Formula  Case  Functional  Remark  Result
amorphous indium gallium zinc oxide with an atomic ratio of In:Ga:Zn = 3:1:2  17 O atoms (those within 4 Å of the defect) at an O vacancy with one H 2.0 Å away (charge -1; as H on metal; the missing O was bonded to 3 In; the metals nearest to the vacant site are In at 1.7 Å, In at 1.7 Å, In at 2.2 Å, Ga at 3.6 Å and Ga at 3.6 Å)  DFT (r2SCAN)  not checked against measurements; a learned potential made the glass; metals trap two of the electrons, and in HSE06 such forms are almost never as stable as charge +1; without the cell's charged background, about 0.2 eV higher per unit of positive charge  site-averaged initial-state O 1s CLBE shift relative to the same sites without the defect -0.08 eV
amorphous phase of InGaZnO₄ (3 K/ps quench)  13 O atoms (those within 4 Å of the defect) at an O vacancy holding one H (charge +1; as H on metal; the missing O was bonded to 1 In, 1 Ga and 1 Zn; nearest metals Zn at 1.8 Å, In at 2.0 Å, Ga at 2.5 Å, Ga at 3.3 Å and In at 3.7 Å)  DFT (r2SCAN)  not checked against measurements; a learned potential made the glass; without the cell's charged background, about 0.2 eV higher per unit of positive charge  site-averaged initial-state O 1s CLBE shift relative to the same sites without the defect 0.02 eV
HfO₂/SiO₂ on s-Si₀.₅Ge₀.₅(001) (pseudomorphic to Si)  model's 3 O atoms bonded to two Hf and one Si in the amorphous SiO2 on the channel's upper face in a stack  PBEsol on HSE06 geometries  atoms' shifts narrowly missed their lab check; one small model of the interface; the alloy is an ordered stand-in  average initial-state O 1s core-level shift relative to the mean binding energy inside the amorphous SiO₂ on the top surface of the channel 0.10 eV; minimum O 1s core-electron binding energy (CEBE) shift in the initial-state picture, relative to the mean CEBE inside the amorphous SiO₂ atop the channel -0.09 eV; maximum initial-state O 1s core-level shift relative to the mean line inside the amorphous SiO₂ on the upper face of the channel 0.37 eV
amorphous In-Ga-O with In:Ga = 1:2  10 O atoms (those within 4 Å of the defect) at interstitial H (charge -1; as H on metal; nearest metals Ga at 1.6 Å, Ga at 2.2 Å, Ga at 2.6 Å, In at 2.8 Å and Ga at 3.1 Å)  DFT (r2SCAN)  not checked against measurements; a learned potential made the glass; usually not the lowest form at this charge; without the cell's charged background, about 0.2 eV higher per unit of positive charge  site-averaged initial-state O 1s CLBE shift relative to the same sites without the defect 0.02 eV
amorphous In-Zn oxide (In:Zn = 5:1)  11 non-hydroxyl O atoms (those within 4 Å of the defect) at interstitial H (charge +1; as a hydroxyl; nearest metals Zn at 2.4 Å, In at 2.6 Å, In at 2.7 Å, In at 2.8 Å and Zn at 2.8 Å)  DFT (r2SCAN)  not checked against measurements; a learned potential made the glass; without the cell's charged background, about 0.2 eV higher per unit of positive charge  site-averaged initial-state O 1s CLBE shift relative to the same sites without the defect 0.04 eV
amorphous indium gallium zinc oxide with an atomic ratio of In:Ga:Zn = 2:1:3  14 non-hydroxyl O atoms (those within 4 Å of the defect) at two interstitial H from a split H2 (charge 0; as one H on metal and a hydroxyl; the metals nearest to either H are Zn at 1.7 Å, Zn at 1.8 Å, Zn at 2.2 Å, In at 2.6 Å and In at 2.8 Å)  DFT (r2SCAN)  not checked against measurements; a learned potential made the glass  site-averaged initial-state O 1s CLBE shift relative to the same sites without the defect 0.00 eV
amorphous In-Zn oxide (In:Zn = 2:1)  10 O atoms (those within 4 Å of the defect) at an O vacancy (charge +2; the missing O was bonded to 3 In; nearest metals In at 2.3 Å, In at 2.3 Å, In at 2.4 Å, Zn at 3.1 Å and In at 3.6 Å)  DFT (r2SCAN)  not checked against measurements; a learned potential made the glass; without the cell's charged background, about 0.2 eV higher per unit of positive charge  site-averaged initial-state O 1s CLBE shift relative to the same sites without the defect 0.31 eV
amorphous indium gallium zinc oxide with an atomic ratio of In:Ga:Zn = 1:3:2  11 O atoms (those within 4 Å of the defect) at interstitial H (charge -1; as H on metal; nearest metals Ga at 1.8 Å, Zn at 1.8 Å, Zn at 2.8 Å, In at 2.9 Å and Ga at 3.1 Å)  DFT (r2SCAN)  not checked against measurements; a learned potential made the glass; usually not the lowest form at this charge; without the cell's charged background, about 0.2 eV higher per unit of positive charge  site-averaged initial-state O 1s CLBE shift relative to the same sites without the defect -0.16 eV
amorphous In-Zn-O with In:Zn = 1:2  12 non-hydroxyl O atoms (those within 4 Å of the defect) at interstitial H (charge +1; as a hydroxyl; nearest metals Zn at 2.3 Å, Zn at 2.4 Å, In at 2.5 Å, Zn at 2.5 Å and Zn at 2.6 Å)  DFT (r2SCAN)  not checked against measurements; a learned potential made the glass; without the cell's charged background, about 0.2 eV higher per unit of positive charge  site-averaged initial-state O 1s CLBE shift relative to the same sites without the defect 0.08 eV
amorphous Ga-Zn-O with Ga:Zn = 5:1  12 O atoms (those within 4 Å of the defect) at an O vacancy (charge 0; the missing O was bonded to 3 Ga; nearest metals Ga at 1.4 Å, Ga at 1.6 Å, Ga at 2.6 Å, Ga at 3.3 Å and Ga at 3.3 Å)  DFT (r2SCAN)  not checked against measurements; a learned potential made the glass; includes a lasting rearrangement of the glass  site-averaged initial-state O 1s CLBE shift relative to the same sites without the defect -0.15 eV
amorphous Ga-Zn-O with Ga:Zn = 2:1  12 O atoms (those within 4 Å of the defect) at interstitial H (charge -1; as H on metal; nearest metals Zn at 1.7 Å, Ga at 1.7 Å, Ga at 2.8 Å, Ga at 3.0 Å and Ga at 3.4 Å)  DFT (r2SCAN)  not checked against measurements; a learned potential made the glass; usually not the lowest form at this charge; without the cell's charged background, about 0.2 eV higher per unit of positive charge  site-averaged initial-state O 1s CLBE shift relative to the same sites without the defect -0.12 eV
amorphous In-Ga-Zn oxide (In:Ga:Zn = 3:2:1)  11 O atoms (those within 4 Å of the defect) at an O vacancy holding one H (charge +1; as H on metal; the missing O was bonded to 1 In and 2 Ga; nearest metals Ga at 1.7 Å, Ga at 2.1 Å, In at 2.5 Å, Ga at 3.0 Å and Zn at 3.6 Å)  DFT (r2SCAN)  not checked against measurements; a learned potential made the glass; without the cell's charged background, about 0.2 eV higher per unit of positive charge  site-averaged initial-state O 1s CLBE shift relative to the same sites without the defect -0.08 eV
amorphous In-Ga oxide (In:Ga = 1:5)  12 O atoms (those within 4 Å of the defect) at an O vacancy (charge +2; the missing O was bonded to 4 Ga; nearest metals Ga at 2.2 Å, Ga at 2.3 Å, Ga at 3.1 Å, Ga at 3.1 Å and Ga at 3.1 Å)  DFT (r2SCAN)  not checked against measurements; a learned potential made the glass; includes a lasting rearrangement of the glass; without the cell's charged background, about 0.2 eV higher per unit of positive charge  site-averaged initial-state O 1s CLBE shift relative to the same sites without the defect 0.05 eV
amorphous indium gallium zinc oxide with an atomic ratio of In:Ga:Zn = 2:3:1  13 O atoms (those within 4 Å of the defect) at interstitial H (charge -1; as H on metal; nearest metals In at 1.9 Å, In at 2.0 Å, Ga at 3.0 Å, Ga at 3.2 Å and In at 3.4 Å)  DFT (r2SCAN)  not checked against measurements; a learned potential made the glass; the structure isn't a minimum in HSE06; usually not the lowest form at this charge; without the cell's charged background, about 0.2 eV higher per unit of positive charge  site-averaged initial-state O 1s CLBE shift relative to the same sites without the defect -0.11 eV
amorphous indium gallium zinc oxide with an atomic ratio of In:Ga:Zn = 1:4:1  11 non-hydroxyl O atoms (those within 4 Å of the defect) at interstitial H (charge -1; as a hydroxyl; nearest metals Ga at 2.4 Å, Ga at 2.4 Å, Ga at 2.5 Å, In at 2.6 Å and Ga at 2.8 Å)  DFT (r2SCAN)  not checked against measurements; a learned potential made the glass; metals trap two of the electrons, and in HSE06 such forms are almost never as stable as charge +1; includes a lasting rearrangement of the glass; without the cell's charged background, about 0.2 eV higher per unit of positive charge  site-averaged initial-state O 1s CLBE shift relative to the same sites without the defect -0.12 eV
amorphous In-Zn oxide (In:Zn = 1:3)  13 O atoms (those within 4 Å of the defect) at an O vacancy (charge +2; the missing O was bonded to 1 In and 3 Zn; nearest metals Zn at 2.1 Å, Zn at 2.1 Å, In at 2.5 Å, Zn at 2.8 Å and In at 3.3 Å)  DFT (r2SCAN)  not checked against measurements; a learned potential made the glass; without the cell's charged background, about 0.2 eV higher per unit of positive charge  site-averaged initial-state O 1s CLBE shift relative to the same sites without the defect 0.15 eV